DFT results

reaction CH3C(O)O* + O* → CH2C(O)O* + OH* on the Co(0001) surface by harmonic transition-state theory on rev-vdW-DF2 (remark: this method missed its lab check on barriers) → log10 of the forward rate constant in site⁻¹ s⁻¹ at 200 °C and unit coverages -1.8, log10 of the forward rate constant in site⁻¹ s⁻¹ at 300 °C and unit coverages 0.5, log10 of the forward rate constant in site⁻¹ s⁻¹ at 400 °C and unit coverages 2.1, log10 of the backward rate constant in site⁻¹ s⁻¹ at 300 °C and unit coverages 7.8
amorphous Si3N4, surface groups: 4.3 NH2/nm² + 4.3 NH/nm², reaction [C2H2O2]H* + RuO4 → [C2H2O2]ORuO2(OH)* at a full inhibitor layer of acetic acid (bound by AcOH + NH2* → C2H3O2* + NH3; 4.3 per nm²), 1.16 nm² cell by optB88-vdW//r2SCAN+rVV10 (remark: not checked against measurements; from a constrained structure, not a true saddle; its edge-sharing tetrahedra may be unusually reactive; one patch of a glass that a learned potential made; the slab has a lower form) → transition-state energy relative to the separated reactants 0.32 eV, reaction barrier from the adsorbed state 1.04 eV
Ge(110), with one H on each top Ge atom, etch step (*Ge)(*GeH)2GeH + HCl(g) → (*Ge)(*GeH)2GeCl + H2(g) (HCl replacing H), 1.36 nm² cell by rev-vdW-DF2//r2SCAN+rVV10 (remark: r2SCAN+rVV10 missed its lab check on barriers) → activation energy Ea with respect to the adsorbed reactant state 1.18 eV, transition-state energy relative to the separated reactants 1.02 eV
intermediate in the gas-phase ligand-exchange reaction RuCl2(CO)3 + BH3 → RuHCl(CO)3 + BH2Cl, singlet, with both the old and the new bonds by PW6B95-D3(BJ)//ωB97X-D3(BJ) (remark: not checked against measurements) → enthalpy at 298 K with respect to the infinitely separated reactants -173.2 kJ/mol
reaction Al(hfac)(CH3)2* → Al(CH3)2* + hfac* on Rh(111), hfac: hexafluoroacetylacetonate by harmonic transition-state theory on RPBE//rev-vdW-DF2 (remark: a bond is so stretched that an adsorbate may be little more than its pieces; DFT didn't follow the whole path; the reactant is unbound in this method, so this means little) → base-10 logarithm of the forward reaction rate constant in s⁻¹ at 200 °C 4.6, base-10 logarithm of the forward reaction rate constant in s⁻¹ at 300 °C 6.3, base-10 logarithm of the forward reaction rate constant in s⁻¹ at 400 °C 7.4
Si-doped non-polar orthorhombic HfO2 (Pbcn), Si on 3.12% of cation sites, 1.56% of O sites vacant and uncompensated, stress-free, one quasi-random Hf31SiO63 cell by r2SCAN+rVV10 → mean Bader net atomic charge on silicon 2.00 e, mean Bader net atomic charge on hafnium 2.73 e, mean Bader net atomic charge on oxygen -1.38 e
C in place of one Ni atom 4.0 Å below the Ni/Si-terminated NiSi(111) surface, axes b < a < c, C relaxes off the site by r2SCAN+rVV10 on rescaled rev-vdW-DF2 geometries (remark: the same calculation in rev-vdW-DF2 missed its lab check on pure metals) → substitution energy with C referenced to gas-phase CH4 minus 2 H2 and Ni to ferromagnetic bulk Ni 4.20 eV
interstitial H in amorphous In-Ga-Zn oxide (In:Ga:Zn = 1:1:2), 162-atom sample no. 2 by HSE (remark: a learned potential made the glass; not checked against measurements; the RPA puts such levels lower in energy) → (+1/-1) transition level below the conduction band minimum (most stable site for each charge state, hydride only for charge -1) -0.55 eV, thermodynamic (+1/-1) level measured downwards from the conduction band minimum, with the site optimized separately for each charge state -0.13 eV
zinc-blende ZnSe in F-43m, No. 216, substitutional S on the Se site, with the pure elements as reservoirs by HSE (remark: not checked against measurements) → midgap formation energy -0.18 eV, preferred defect charge q with the electron chemical potential at mid-gap 0.00 e, formation energy (charge 0, Fermi level at VBM) -0.18 eV
gas-phase reaction MoH6 + NH3 → MoH5(NH2) + H2 by r2SCAN-D4//PBE0-D3(BJ) (remark: not checked against measurements) → ΔH_rxn at 298 K -93.0 kJ/mol
MgCp2 adsorbed on bare NiAl(110), coverage 1.08 per nm², intact by r2SCAN+rVV10 (remark: partly dissociated, with a bond stretched by over 18%) → shortest Mg(adsorbate)-Al(surface) bond length 2.93 Å, shortest Mg(adsorbate)-Ni(surface) bond length 2.65 Å, shortest C(adsorbate)-Ni(surface) bond length 2.13 Å, largest Δr(Mg–C) upon adsorption 2.239 Å, largest change in carbon-carbon bond length on adsorption 0.037 Å
polar o-ZrO2 with 6.25% of the cations replaced by Al and 1.56% of the O sites left vacant as compensation, (001) film at +1% biaxial strain, one quasi-random Zr30Al2O63 cell by GGA-PBEsol (remark: not checked against measurements) → mean static relative permittivity at constant strain 30.7, εzz^S (static, z along the film normal) 37.3, mean high-frequency relative permittivity 5.38, εa at fixed strain (static, long axis) 22.6, strain-clamped static dielectric constant εbb 32.0, κ along the polar axis c (static, fixed strain) 37.3
hydroxylated α-cristobalite SiO2(101) with 4.9 single silanols per nm², reaction O-H* + MoOCl4 → O-MoCl4(OH)* (addition across a double bond), 1.63 nm² cell by rev-vdW-DF2//r2SCAN+rVV10 (remark: not checked against measurements) → adsorption energy of the reactant before it reacts (negative values mean binding) -0.76 eV, energy change on going from the separated reactants to the product -0.30 eV
4H-SiC, Ag in an interstitial position, net spin 1 μB at charge +2 and 0 μB at charge +1, in a metastable form at charge +1 by DD-r2SCAN → mass-weighted atomic displacement between the relaxed +2 and +1 charge states 0.70 amu^½ Å, largest atom displacement on changing charge state, +2/+1 0.06 Å
amorphous Ga-Zn oxide (Ga:Zn = 1:1), O atom (bonded to 3 Zn; 3.35 Å from the defect) at an O vacancy (charge +2; the missing O was bonded to 2 Ga and 2 Zn; nearest metals Ga at 1.8 Å, Ga at 2.4 Å, Zn at 2.5 Å, Zn at 2.8 Å and Zn at 2.8 Å) by HSE06 on r2SCAN geometries (remark: such values missed their lab check; a learned potential made the glass; includes a lasting rearrangement of the glass) → C_Q (e²qQ/h) of ¹⁷O 3.86 MHz
isolated neutral Na–Ag atom pair, lowest electronic state found, classical scattering by the repulsive part of the potential, by centre-of-mass energy by scalar-relativistic PBE0 (remark: not checked against measurements) → momentum-transfer cross section at 100 eV 3.52 Å², momentum-transfer cross section at 300 eV 2.06 Å², momentum-transfer cross section at 1000 eV 1.02 Å², momentum-transfer cross section at 3000 eV 0.481 Å²
Hf0.5Zr0.5O2:Ti (Pca2₁, Ti on 6.25% of cation sites), (111) film at +1% biaxial strain, one quasi-random Hf15Zr15Ti2O64 cell, single domain, axis 1 the long one and 3 along the polarization as counted from fluorite by GGA-PBEsol (remark: not checked against measurements) → stiffness coefficient C44 79 GPa, stiffness coefficient C55 66 GPa, stiffness coefficient C66 113 GPa
an isolated pair of neutral Ti and Rb atoms, lowest electronic state found, relative to the separate atoms by scalar-relativistic Hartree-Fock (remark: not checked against measurements) → interaction energy at a separation of 0.6 Å 819.4 eV, interaction energy at a separation of 0.7 Å 509.4 eV, interaction energy at a separation of 0.8 Å 325.2 eV, interaction energy at a separation of 0.9 Å 210.0 eV, interaction energy at a separation of 1 Å 138.7 eV, interaction energy at a separation of 1.1 Å 93.73 eV
Mo(110), with half a layer of O in threefold hollows (2×1), C atom (in CO; bonded to O, and to 2 Mo of the surface) of reacted Mo(CO)6 (split into C5MoO5 (on Mo and O) and CO (on Mo)), coverage 0.89 per nm² by r2SCAN+rVV10 (remark: other products may be lower) → bond distance R(C–O) 1.16 Å, minimum adsorbate–substrate bond length d(C–Mo) 2.01 Å, longest C–Mo(surf) bond length 2.50 Å, height relative to the topmost heavy atom of the surface before adsorption 0.6 Å
gas-phase reaction FeI → Fe + I by a collision-limit estimate on r2SCAN-D4//PBE0-D3(BJ) (remark: not checked against measurements; a ground state's spin is unsure) → log10 of the upper limit to the high-pressure-limit rate constant (s⁻¹) at 200 °C -12.5, log10 of the upper limit to the high-pressure-limit rate constant (s⁻¹) at 300 °C -7.8, log10 of the upper limit to the high-pressure-limit rate constant (s⁻¹) at 400 °C -4.5
β-Ga2O3(010), hydroxylated, terminal OH 5.8 nm⁻², bridging OH 5.8 nm⁻², reaction O-H* + GaMe3 → O-GaMe2* + CH4 (first ligand exchange), 1.37 nm² cell by transition-state theory on HSE06-D3(BJ)//r2SCAN+rVV10 (remark: r2SCAN+rVV10 missed its lab check on barriers) → log10 of the rate constant in s⁻¹ from the adsorbed state at 300 °C 6.5, log10 of the rate constant in s⁻¹ from the adsorbed state at 400 °C 7.5
the third transition state in the aqueous cleavage of the Si-Si bond of Si(OSiH3)(SiH3)2-SiH3 (a cluster model of silicon under its native oxide) by water, 3 further explicit waters, in pure water, associative path; at this point: 3 H transfers by ωB97M-V/SMD//B3LYP-D4 → IAO charge on the central Si atom 1.02 e, IAO partial charge of the leaving silicon atom -0.07 e
the gas-phase dissociation AlMe3(OMe2) → AlMe3 + Me2O by B2GP-PLYP-D3(BJ)//ωB97X-D3(BJ) (remark: not checked against measurements) → ΔE_diss(0 K) 0.84 eV
an interstitial N2 molecule in amorphous In-Ga-Zn oxide (In:Ga:Zn = 4:1:1), at a site beside a void where it rests at charge 0 as an N2 molecule, with N bonded to no metal, and N bonded to no metal, Fermi level at the conduction band minimum, against N2 gas by HSE (remark: a learned potential made the glass; not checked against measurements; without dispersion; one site in one model) → energy of formation for charge state 0 1.85 eV